First-principles data

Crystal	Symmetry	System	Method	Remark	Result
melilite-type MgSr₂Ge₂O₇	-	under uniaxial strain of +1% in the [001] direction, other dimensions fixed	PET-MAD-S 1.6 (machine-learned potential)	-	energy relative to the unstrained structure 0.621 meV atom⁻¹; stress along the uniaxial loading direction (positive for tension) 1.351 GPa
SnWO₄	P4/mmm, #123	(110)-plane biaxial strain: +2.4%	DFT-PBE	doubtful	energy relative to the unstrained structure 18.36 meV atom⁻¹
CuAgYBaO₅	P4mm, #99	(001)-plane biaxial strain: +0.5%	PET-OMat-S (machine-learned potential)	-	energy relative to the unstrained structure 0.505 meV atom⁻¹; half-trace of the in-plane stress tensor (compression negative) 1.160 GPa
LaLuTe₆	-	sheet, under an in-plane biaxial strain of +1.5%	DFT-PBE	-	energy relative to the unstrained structure 5.571 meV atom⁻¹; mean normal membrane stress (tension positive) 2.401 N/m
GeSi3O8	P3	+2.4% biaxial strain in the (0001) plane	rigid-ion Morse (force field)	doubtful	energy relative to the unstrained structure 8.246 meV atom⁻¹; half-trace of the in-plane stress tensor (compression negative) 3.328 GPa
AlN	Fm-3m	-1% uniaxial strain along [111]	SevenNet-l3i5 (machine-learned potential)	-	energy relative to the unstrained structure 1.630 meV atom⁻¹; stress along the uniaxial loading direction (positive for tension) -6.239 GPa
In₃Ni₂	P3̄m1, #164	(112̄0)-plane biaxial strain: +1.5%	DFT-PBEsol	doubtful	energy relative to the unstrained structure 4.111 meV atom⁻¹
ZnGaInO₄	R3m, #160	(0001)-plane biaxial strain: +1.5%	DFT (r2SCAN)	-	energy relative to the unstrained structure 4.585 meV atom⁻¹; half-trace of the in-plane stress tensor (compression negative) 4.034 GPa
AlNi₄Y	P6̄m2, #187	(101̄0)-plane biaxial strain: +1%	SevenNet-0 (machine-learned potential)	-	energy relative to the unstrained structure 1.951 meV atom⁻¹; half-trace of the in-plane stress tensor (compression negative) 2.165 GPa
zincblende InP	F4̄3m, #216	under uniaxial strain of -3% in the [110] direction, other dimensions fixed	PET-OMat-S (machine-learned potential)	-	energy relative to the unstrained structure 8.186 meV atom⁻¹; stress along the uniaxial loading direction (positive for tension) -3.380 GPa
antiperovskite InLa₃N	Pm3̄m, #221	(001)-plane biaxial strain: -1.2%	PET-MAD-S 1.6 (machine-learned potential)	-	energy relative to the unstrained structure 3.343 meV atom⁻¹; half-trace of the in-plane stress tensor (compression negative) -1.681 GPa
Zr₄CuLiSb₆	I4̄2m, #121	under uniaxial strain of -3% in the [110] direction, other dimensions fixed	vdW-DF-cx	doubtful	energy relative to the unstrained structure 8.040 meV atom⁻¹